Computed values

- LaAlO3 in No. 140, neutral La vacancy, 40-atom host supercell, chemical potentials taken from the elemental phases: MACE-MPA-0+D3(BJ) (machine-learned potential) defect formation energy 12.20 eV
- InGa5N6 in No. 156, neutral N vacancy (site 5 of 6), 36-atom host supercell, chemical potentials taken from the elemental phases: GGA-PBEsol (remark: doubtful: it includes the strain energy of another functional's geometry) defect formation energy 3.24 eV
- InGa2Al3N6 in No. 156, neutral antisite Ga on the Al sublattice (site 1 of 3), 36-atom host supercell, chemical potentials taken from the elemental phases: SevenNet-0 (machine-learned potential) defect formation energy 1.79 eV
- MoSSe in P3m1, neutral Mo interstitial, 36-atom cell, from the pure elements: r²SCAN (remark: doubtful: it includes the strain energy of another functional's geometry) defect formation energy 3.64 eV
- Cu4TiP2As2 in No. 123, neutral antisite As on the Ti sublattice, 36-atom host supercell, chemical potentials taken from the elemental phases: r²SCAN (remark: doubtful: it includes the strain energy of another functional's geometry) defect formation energy 4.27 eV
- LiZrNbCu in No. 25, neutral antisite Zr on the Li sublattice (next to 2 Cu, 2 Li, 6 Nb and 1 Zr), 32-atom host supercell, chemical potentials taken from the elemental phases: GGA-PBE defect formation energy 0.30 eV
- Ga4AlAs5 in No. 8, neutral As self-interstitial, 30-atom host supercell, chemical potentials taken from the elemental phases: PET-OMat-S (machine-learned potential) defect formation energy 3.09 eV
- WO3 in No. 221, neutral interstitial H, 32-atom cell, W-rich growth conditions: TPSS (remark: doubtful: it includes the strain energy of another functional's geometry) defect formation energy 2.52 eV